DFT results

HSE06 run on tetragonal strontium titanium oxide, point defect Ag(Ti), net magnetization 1 μB (q = -2), 0 μB (q = -3) (remark: depends on the cell's size; may include a distortion of the host itself; from an extrapolated curve; such barriers missed their lab check, and real ones can be far lower) finished: classical hole trapping barrier from configuration-coordinate potential energy curves, defect charge -3 before capture = 0.31 eV
DD-r2SCAN run on alpha-quartz GeO2 (space group P3121), B on Ge's site, net spin 2 μB at charge +1 and 1 μB at charge 0, in a metastable form at charge +1 (remark: the same atoms are lower as another defect; the carrier changes its orbital on the way; from an extrapolated curve; such barriers missed their lab check, and real ones can be far lower) finished: classical hole trapping barrier from configuration-coordinate potential energy curves, defect charge 0 before capture = 0.00 eV
DD-r2SCAN run on A-lanthanum(III) oxide, point defect Sn(La), overall spin moment 0 μB when the defect charge is +1, 1 μB when it is 0, metastable arrangement when it is +1 (remark: one charge is never the lowest (negative U); the host also self-traps holes; such barriers missed their lab check, and real ones can be far lower) finished: classical hole trapping barrier from configuration-coordinate potential energy curves, defect charge 0 before capture = 1.04 eV, Marcus-theory energy barrier to hole capture, initial charge 0 = 0.61 eV
r2SCAN run on monoclinic hafnium dioxide (space group P2_1/c, No. 14), C(O)–Sn(Hf) complex, 3-coordinate O site, mean O–Hf bond length 2.08 Å, spin-only moments 0 μB (charge +2) and 1 μB (charge +1), charge +1 in a higher-lying local minimum (remark: it has rearranged away from the named sites; one charge is never the lowest (negative U); from an extrapolated curve; such barriers missed their lab check, and real ones can be far lower) finished: electron capture barrier Eb (classical, CCD, initial charge state q = +2) = 0.01 eV, Marcus electron-capture barrier, q = +2 = 0.02 eV